H_{Te} in zinc-blende CdTe was studied in HSE06 hybrid DFT, where its distance between H and its nearest neighbor Cd in the +1 charge state equals 1.97 Å, its displacement of H from the lattice site in charge state +1 equals 1.01 Å, its distance between H and its nearest neighbor Cd in the -1 charge state equals 1.89 Å and its displacement of H from the lattice site in charge state -1 equals 1.48 Å.